Calculated properties

[HISS] an O vacancy near the interface of SiO2 on Si3N4, 5.2 Å into the amorphous SiO2 from interface 2, at a site bonded to 2 Si (remark: one site in one model; shallow levels aren't counted): q(E_F = E_VBM), a-Si3N4 = 2 e, equilibrium charge state at E_F = E_C in a-Si3N4 = 0.00 e